Calculated properties

Task: estimate the r2SCAN+rVV10 result for Na3Pu2HfSe6 (C2/m).
Answer: calculated energy band gap 0.00 eV